| crystal | symmetry | system | theory | remark | result |
|---|---|---|---|---|---|
| Si(110), with one H on each top Si atom, then modified (added HCl: 0.8 per nm²) | - | recoil ejection of H from the surface, kick along the outward normal to the H atom, which has 1 H-Si bond to the surface and is outermost, 1.25 nm² cell at 0 K | PBEsol on r²SCAN geometries | the same calculation in r2SCAN missed its lab check on differences between elements' cohesive energies | unrelaxed removal energy of neutral H (all atoms fixed) 3.65 eV |
| amorphous In-Ga oxide (In:Ga = 1:1) | - | O atom (of a hydroxyl; neighbours Ga at 2.10 Å (which has 5 O), In at 2.19 Å (6 O), In at 2.28 Å (6 O); H at 0.975 Å; 0.98 Å from the defect) at interstitial H (charge +1; as a hydroxyl; nearest metals In at 2.5 Å, Ga at 2.7 Å, In at 2.7 Å, In at 2.8 Å and Ga at 2.9 Å), 1 eV broadening, energy scale calibrated to ZnO's measured peak | r²SCAN with a full core hole | not checked against measurements; a learned potential made the glass | O K-edge XAS cross section at the maximum of the sole peak 1.21 Mb |
| P42/nmc tetragonal ZrO2, Ga on 12.5% of cation sites, compensating O vacancies on 3.12% of O sites | - | polar-phase (111) in-plane lattice, ε_∥ = 0%, this phase in its lowest-energy epitaxial orientation, single quasirandom Zr28Ga4O62 supercell | HSE06 on r²SCAN+rVV10 geometries | not checked against measurements; the tetragonal cell is distorted, and is tetragonal only on average | calculated E_g (counting any defect levels) 5.38 eV |
| F loss from CH3F* to give CH3* and F* on the Si-terminated (210) facet of HfSi (axis convention b < c < a) | - | - | harmonic transition-state theory on rev-vdW-DF2 | this method missed its lab check on barriers; a structure isn't fully relaxed | 200 °C forward rate constant, log10(k/s⁻¹) 8.5; 300 °C forward rate constant, log10(k/s⁻¹) 9.5; 400 °C forward rate constant, log10(k/s⁻¹) 10.1; log10 of the reverse reaction rate per site in s⁻¹ at unit coverages and 300 °C -5.8; log10 of the probability of reaction per surface impingement from the gas at 300 °C -0.7 |
| MgO | - | Cr_Mg defect, μ_tot(q = +1) = 3 μB, μ_tot(q = 0) = 4 μB | DD-r²SCAN | from an extrapolated curve; such barriers missed their lab check, and real ones can be far lower | classical electron capture barrier at charge +1 from the configuration coordinate diagram 0.27 eV |
| reaction H2O* + O* → 2 OH* on Al/Co-terminated CoAl(110) precovered with 6.6 AlCl per nm² | - | supercell area of 0.91 nm² | rev-vdW-DF2 | this method missed its lab check on clean surfaces' barriers; an adsorbed state may be short-lived | activation energy relative to the separately adsorbed reactants 0.19 eV |
| amorphous In-Zn-O with In:Zn = 1:2 | - | Zn atom (bonded to 4 O; 2.93 Å from the defect) at an O vacancy holding one H (charge +1; as H on metal; the missing O was bonded to 2 In and 2 Zn; nearest metals Zn at 2.0 Å, In at 2.1 Å, Zn at 2.1 Å, In at 2.5 Å and Zn at 2.9 Å) | LAK on r²SCAN geometries | such values missed their lab check; a learned potential made the glass | nuclear quadrupole coupling constant C_Q of ⁶⁷Zn 21.7 MHz |
| the reaction SiCl2* → SiCl* + Cl* on Si-terminated Mo3Si(110) precovered with 8.9 C per nm² | - | 1.35 nm² cell | r²SCAN+rVV10//rev-vdW-DF2 | the same calculation in rev-vdW-DF2 missed its lab check on clean surfaces' barriers; the saddle has no imaginary mode on a rigid slab; the surface itself rearranges; may include a further rebuilding of the surface | ΔE_TS relative to the clean surface (gas-phase reference for both) 0.57 eV |
| interstitial hydrogen in amorphous InGaZnO4 | - | number of atoms: 168, sample index: 7 | HSE06 (relaxed in HSE06) + transition-state theory with r²SCAN prefactors | a learned potential made the glass; the activation energy is too high, to judge by measurements | activation energy of diffusion for the defect in the +1 charge state, 100–400 °C 1.03 eV; log10 of the pre-exponential factor of the diffusion coefficient in cm²/s, q = +1, from 100 to 400 °C -1.7 |
| α-quartz SiO2 | P3221 | S on O's site next to interstitial Na, charge 0, spin 1/2, about C1 symmetry | r²SCAN on HSE06 geometries | - | total spin population on the Na atoms 0.00 electrons; total spin population on the O atoms 0.34 electrons; total spin population on the S atoms 0.03 electrons; total spin population on the Si atoms 0.63 electrons |
| wurtzite ZnO | P63mc | Mg on Zn's site next to a vacancy of O, net spin 1 μB at charge +1 and 0 μB at charge 0 | DD-r²SCAN | one charge is never the lowest (negative U); the pair isn't bound at some charges | ΔQ (+1/0) 5.59 amu^½ Å; max. atomic displacement, +1/0 0.51 angstrom |
| Sb in the Σ5 (001) twist grain boundary of FCC Cu | - | one solute per 0.64 nm² of boundary area | RPBE | the same calculation in r2SCAN missed its lab check | solute segregation energy to the lowest-energy site from a substitutional site in bulk Cu (negative if bound) -0.58 eV |
| a 5-atom Fe cluster on bare GaAs(110) | - | lowest flat-lying form | r²SCAN+rVV10 | its magnetic state differs between methods; the flat form isn't level | closest Fe···Fe contact within the cluster 2.26 angstrom; nearest-neighbour distance to surface Ga 2.46 angstrom; cluster charge by Bader (QTAIM) partitioning 1.75 e; net spin magnetization of the cluster by Hirshfeld partitioning 15.1 μ_B; cluster/support interaction energy with the isolated cluster kept at its adsorbed geometry (positive for attraction) 9.14 eV |
| dissociation of adsorbed SiH4 into SiH3* and H* on Ru(0001) bearing 1.3 hexafluoroacetylacetonate per nm² | - | 1.59 nm² cell, hfac: hexafluoroacetylacetonate | r²SCAN+rVV10//rev-vdW-DF2 | the same calculation in rev-vdW-DF2 missed its lab check on clean surfaces' barriers; no saddle, as the path falls straight to the products; a reactant or product has no intact minimum | maximum energy along the proposed path relative to the separately adsorbed products 0.31 eV; E_a,app along the proposed path (gas-phase reactant as reference) -3.41 eV |
| clean (-111) face of ZrO2 in the monoclinic phase | - | surface O atom (bonded to 2 Zr, and to Si of the adsorbate; 0.1 Å above the adsorbate-free surface's top heavy atom) beside reacted SiMeCl3 (split into CH3Cl2Si (on O and Zr) and Cl (on Zr)), surface coverage 0.75 nm⁻² | r²SCAN on r²SCAN+rVV10 geometries | other products may be lower | ground-state Bader charge of O -1.52 e; QTAIM charge of O in the presence of the core hole, including the hole's charge -0.89 e |
| Au_6/β-Si3N4(10-10) with surface NH2 and NH densities of 4.5 and 4.5 nm⁻², respectively | - | no reaction with the surface | rev-vdW-DF2 | the same calculation in r2SCAN+rVV10 missed its lab check | energy of the heaped or upright form relative to the flat-lying form 0.17 eV |
| amorphous In-Ga-Zn-O (In:Ga:Zn = 2:3:1) | - | Ga atom (bonded to 5 O; to 4 O without the defect; 2.74 Å from the defect) at an O vacancy with one H 6.0 Å away (charge -1; as H on metal; the missing O was bonded to 1 In and 2 Ga; the metals nearest to the vacant site are In at 2.0 Å, Zn at 2.3 Å, Ga at 2.5 Å, Ga at 3.0 Å and In at 3.1 Å) | LAK on r²SCAN geometries | such values missed their lab check; a learned potential made the glass; it may ionize in a larger cell; metals trap two of the electrons, and in HSE06 such forms are almost never as stable as charge +1 | NQCC C_Q for Ga-71 7.5 MHz |
| gas-phase oxidative addition Ir(EtCp) + Cl2 → Ir(EtCp)Cl2 | - | - | PBE0-D3(BJ)//ωB97X-D3(BJ) | the same calculation in ωB97M-V missed its lab check on transition metals' reaction enthalpies; strong spin-orbit coupling is left out | ΔH_rxn at 298 K -593.9 kJ mol⁻¹ |
| TaSi2 | No. 180 | Cl_i defect, minimum-energy Cl site, neighbors: 6 Si and 2 Ta, with Si dislodged from host lattice sites | r²SCAN | rough, from a coarse k-mesh | defect relaxation volume 21.0 Å3 |
| wet-chemical oxidation of the Ge–Ge bond in the germanium model Ge(GeH3)3-GeH3 with aqueous H2O2 as the oxidant | - | one-step oxidation pathway at c_etchant = 1 M, model with 3 additional explicit H₂O | PBE0-D3(BJ)/SMD//B3LYP-D4 | this method missed its lab check | ΔG‡ (separated-reactant reference), 2 Ge-O bonds form while Ge-Ge and O-O break, 25 °C 164.4 kJ mol⁻¹ |
| gas-phase dissociative electron attachment e⁻ + SeCl(OtBu) → Se(OtBu)⁻ + Cl | - | - | B2GP-PLYP-D3(BJ)//ωB97X-D3(BJ) | not checked against measurements | thermochemical reaction threshold ΔE(0 K) 0.83 eV |
| GaSb | F-43m | recoiling Ga atom, bonded to 4 Sb, 144-atom cell at 0 K, kicked about 3° off [100], 53° from pointing at a bonded neighbour, on a line that passes 2.0 Å from the Sb atom 4.7 Å ahead, one trajectory after a recoil of 13.1 eV | r²SCAN molecular dynamics | - | final N_vac(Ga) 0.00; final N_vac(Sb) 0.00; number of surviving interstitials, off-site atoms and antisites 2; number of same-species replacements 0.00; final PKA displacement 2.9 angstrom |
| inward diffusive transport of phosphorus at the stepped (211)-oriented Ir surface | - | phosphorus coverage 1.4 nm⁻², from the most favorable site on the surface to the most favorable one at most 2.15 Å beneath it | rev-vdW-DF2 | not checked against measurements; the saddle leads to a state with a displaced host atom | E_a (overall, without ZPE) 2.87 eV; ZPE(TS) − ZPE(IS) 0 eV; kinetic prefactor (300 °C) 3e+12 s⁻¹ |
| Si on Al's site near the interface of amorphous Al2O3 on amorphous InGaZn4O7 | - | 0.8 Å into the amorphous Al2O3 from interface 1, at a site bonded to 4 O | HISS | one site in one model; shallow levels aren't counted | charge state stable throughout the band gap of amorphous InGaZn4O7 1 e |